crystal; method; result
TiW (111) [Fd-3m] [bcc (111)] on top of IGZO (11-20) [R3m]; r2SCAN+rVV10; "shortest interatomic distance across the interface 1.87 Å; interface dipole (ID) -0.78 eV"
niobium (110) [Im-3m] on top of InGa3N4 (010) [Cm] [wurtzite (11-20)]; r2SCAN+rVV10; "shortest interatomic distance across the interface 2.01 Å; interface dipole (ID) 0.69 eV"
zirconium nitride (100) [Fm-3m] on top of HZO (001) [P21] [ferroelectric hafnia (100)]; r2SCAN+rVV10; "shortest interatomic distance across the interface 2.09 Å; interface dipole (ID) -1.93 eV"
P6422 TaSi2(10-10) on I-42d CuAlS2(101); r2SCAN+rVV10; "shortest interatomic distance across the interface 2.26 Å; interface dipole (ID) -0.91 eV"
V3B2 (110) [P4/mbm] on top of boron nitride (110) [F-43m]; r2SCAN+rVV10; "shortest interatomic distance across the interface 1.89 Å; interface dipole (ID) -0.24 eV"
niobium diselenide (0001) [P63/mmc] on top of cobalt (100) [Fm-3m]; r2SCAN+rVV10; shortest interatomic distance across the interface 2.36 Å
praseodymium dihydride (111) [Fm-3m] on top of hafnium silicate (100) [I41/amd]; r2SCAN+rVV10; "shortest interatomic distance across the interface 1.93 Å; interface dipole (ID) -0.15 eV"
hafnium nitride (100) [Fm-3m] on top of Ca2ZnN2 (001) [I4/mmm]; r2SCAN+rVV10; "shortest interatomic distance across the interface 1.94 Å; interface dipole (ID) 0.73 eV"
vanadium aluminum carbide (0001) [P63/mmc] on top of yttrium fluoride (010) [Pnma]; r2SCAN+rVV10; "shortest interatomic distance across the interface 2.05 Å; interface dipole (ID) 1.12 eV"
tungsten mononitride (0001) [P-6m2] on top of gallium fluoride (0001) [R-3c]; r2SCAN+rVV10; "shortest interatomic distance across the interface 2.11 Å; interface dipole (ID) -1.57 eV"
trititanium aluminide (0001) [P63/mmc] on top of SrGeTeO6 (0001) [P312]; r2SCAN+rVV10; "shortest interatomic distance across the interface 3.03 Å; interface dipole (ID) 1.33 eV"
neodymium monoselenide (100) [Fm-3m] on top of lanthanum yttrium oxide (001) [Pnma]; r2SCAN+rVV10; "shortest interatomic distance across the interface 2.28 Å; interface dipole (ID) -0.02 eV"
LiPb (11-20) [R-3m] on top of Ca3VN3 (100) [Cmcm]; r2SCAN+rVV10; "shortest interatomic distance across the interface 2.05 Å; interface dipole (ID) 1.68 eV"
zirconium nitride (100) [Fm-3m] on top of iron borate (10-14) [R-3c]; r2SCAN+rVV10; "shortest interatomic distance across the interface 2.04 Å; interface dipole (ID) -3.51 eV"
palladium monosilicide (111) [Pnma] on top of lanthanum oxide (0001) [P-3m1]; r2SCAN+rVV10; "shortest interatomic distance across the interface 1.65 Å; interface dipole (ID) 2.01 eV"
Mo3Ga (100) [Pm-3n] on top of aluminum nitride (10-10) [P63mc]; r2SCAN+rVV10; "shortest interatomic distance across the interface 2.12 Å; interface dipole (ID) 0.85 eV"